Simulation summary

Y2Bi2Ni2ThO4 (I4/mmm, no. 139) by r2SCAN+rVV10 => E_f -2.38 eV atom⁻¹
ZrTcN3 (Cmcm) by r2SCAN meta-GGA => E_f -0.76 eV atom⁻¹
SrPtF6 (R-3, no. 148) by r2SCAN0 => E_f -2.69 eV atom⁻¹
SrY2Al2Ge2Te3(13-1) (Cm, no. 8) by r2SCAN+rVV10 => surface energy γ 0.70 J/m^2
Ba3Hf3O6(BO3)2 (P-62m, no. 189) by r2SCAN meta-GGA => r2SCAN electronic dielectric constant 3.65
Ga4GeSb2Se (I-42m, no. 121), Zn dopant on a Ga site (ZnGa) by r2SCAN+rVV10, against HSE06's band edges => depth of the defect's deepest level from the nearer band edge 0.07 eV, Zn acceptor level above the valence band maximum 0.07 eV
Al5Sb3Te3 (I2_12_12_1, no. 24) by r2SCAN+rVV10 => E_f -0.36 eV atom⁻¹
Cs4Ag2VAsTe8 (P-1) by HSE06 hybrid DFT => computed VBM–CBM gap 1.00 eV
Ta13Sn2C12 (R-3m) by r2SCAN meta-GGA => volume 12.6 Å³ per atom
Bi2MgO4 (P4_2/mbc, no. 135) by a fit to the RPA's screening (on r2SCAN's bands) => inverse screening length 1.27 Å⁻¹
GaTaO4 (Pbcn), (001) surface by r2SCAN meta-GGA => surface energy γ 1.06 J/m^2
SrY3Sc4S8 (P2/m, no. 10) by r2SCAN meta-GGA => modulus of rigidity 51 GPa, Young's modulus 129 GPa